Calculated properties

DFT (r2SCAN) run on Ta2Cr2C3 [C2/m] finished: lowest Drude plasma frequency in any crystal direction = 1.83 eV, free-carrier plasma frequency along the direction where it is highest = 2.77 eV, ωp (E ∥ a) = 2.57 eV, Drude plasma frequency for E ∥ b = 2.77 eV, plasma frequency ωp along c = 1.90 eV, vF (rms) = 2.76 10⁵ m/s
diffusion Monte Carlo on cohesion (with LDA's fixed nodes) run on In3AlP4 [#215] finished: E_coh (DMC) = 3.52 eV atom⁻¹
HSE06 with spin-orbit coupling run on AgInSiS4 [I-4] finished: offset of the lowest direct bandgap above the fundamental bandgap (HSE06 hybrid functional with spin–orbit interaction) = 0.33 eV, spin–orbit lowering of the HSE06 gap Eg = 0.00 eV
DFT (r2SCAN) run on ZrInSn [Cmcm] finished: crystal density = 7.91 g/cm^3, signed distance to the hull of all other phases (positive above) = 6 meV/atom, energy of cohesion = 4.20 eV atom⁻¹, DOS at EF = 0.46 per eV per atom
DFT (r2SCAN) run on Cr3GeN [#113], (1 1 0) surface finished: surface formation energy = 1.38 J/m2
the RPA on the bulk modulus (on r²SCAN's orbitals) run on TiWP2 [#44] finished: B_RPA = 193 GPa
DFT (r2SCAN) run on Li2CaI4 [#12] finished: formation enthalpy = -1.57 eV atom⁻¹
DFT (r2SCAN) run on Cu2SnSeS2 [#36] finished: formation enthalpy = -0.39 eV atom⁻¹
diffusion Monte Carlo on cohesion (with LDA's fixed nodes) run on Al2CS [R-3m] finished: E_coh (DMC) = 5.14 eV atom⁻¹
DFT-PBEsol run on Th5Si6 [Cmmm] finished: computed band gap = 0.00 eV
DFT (r2SCAN) run on Cu2HgGeSeS3 [Cm], (001) surface finished: surface formation energy = 0.35 J/m2
DFT (r2SCAN) run on CuGaSnS4 [#82] finished: B0 = 45 GPa
the RPA on the spins' coupling (on r²SCAN+U's orbitals) run on CoAs2O6 [#162] finished: E_AFM − EFM (RPA) = -5 meV per magnetic atom
DFT (r2SCAN) run on tetragonal SrMoO4 finished: net magnetization = 0.00 μ_B/atom
r²SCAN+rVV10 run on ScP3O9 [#9] finished: crystal density = 2.77 g/cm^3, signed distance to the hull of all other phases (positive above) = 6 meV/atom, energy of cohesion = 5.81 eV atom⁻¹; vs lab value: ScP3O9 (I-43d): density = 2.53 g/cm³ (calculated from X-ray cell)
r²SCAN0 run on BaTh(PO4)2 [#15] finished: atomic volume = 13.4 Å³/atom
r²SCAN+rVV10 run on chalcopyrite AgInS2 finished: formation enthalpy = -0.55 eV atom⁻¹
r²SCAN+U run on TaVO4 [#109] finished: site magnetic moment (max.) = 1.54 Bohr magnetons, volume magnetization μ0M = 0.35 T, energy advantage of parallel spin alignment over the best alternative arrangement = 6 meV per magnetic atom
r²SCAN+rVV10 run on ZnSnAsP [#9] finished: formation enthalpy = -0.26 eV atom⁻¹
r²SCAN+rVV10 run on InGeTe3 [#162], (10-13) surface finished: surface formation energy = 0.24 J/m2
DFT (r2SCAN) run on Mo4N3 [#44], (1 1 0) surface finished: E_vac − EF = 4.55 eV
PBEsol+DMFT at 600 K with a fixed double counting run on Ta3Co3C [#227], double counting: fixed, kelvin: 600 finished: magnetic-ion contribution to the states at the poorer edge of the DMFT gap (0 if there is no gap or a wide band sets it) = 0.00 %
DFT (r2SCAN) run on FeCo4Ga [C2/m], (101) surface finished: surface formation energy = 2.20 J/m2
DFT (r2SCAN) run on ScAl3N4 [#38], (0 1 0) surface finished: surface formation energy = 2.15 J/m2
r²SCAN+rVV10 run on Ba2ZnSe3 [#62] finished: formation enthalpy = -1.89 eV atom⁻¹
DFT (r2SCAN) run on ThSi2-type YSi2 [#141], (1 0 3) surface finished: E_vac − EF = 4.31 eV; vs lab value: YSi2 (phase not stated): work function = 3.48 eV (thermionic emission)
the RPA on the bulk modulus (on r²SCAN's orbitals) run on BaNiZn2 [#63] finished: B_RPA = 46.8 GPa
spin-polarised G₀W₀@HSE06 run on In2V2O7 [#8], start: HSE06 finished: separation between the conduction band edge and the lowest unoccupied d level in G₀W₀ starting from HSE06 = 0.00 eV
hybrid DFT (HSE06) run on CaBeO2 [#122] finished: computed direct band gap = 6.74 eV
r²SCAN+U run on ilmenite-type NiMnO3 [#148] finished: formation enthalpy = -1.66 eV atom⁻¹
HSE06+MBD-FI (on r²SCAN+rVV10's structures) run on GeS [#63], scheme: MBD-FI, parts: layers finished: E_exf (HSE06+MBD-FI) = 28.4 meV/Å^2
DFT (r2SCAN) run on Y2MnCrO6 [#14] finished: modulus of rigidity (G) = 91 GPa, Young's modulus = 236 GPa